Within DFT-r2SCAN, a Zn atom (bonded to 4 O; 3.30 Å from the defect) at an O vacancy holding one H (charge -1; as H on metal; the missing O was bonded to 2 Ga and 1 Zn; nearest metals Ga at 1.7 Å, Ga at 1.8 Å, Zn at 3.1 Å, Zn at 3.3 Å and In at 3.4 Å) in low-density amorphous InGaZnO₄ (5.24 g/cm³) (remark: such values missed their lab check; a learned potential made the glass; metals trap two of the electrons, and in HSE06 such forms are almost never as stable as charge +1) is found to have a quadrupole coupling C_Q of ⁶⁷Zn of 23.9 MHz and a field-gradient asymmetry η of 0.51.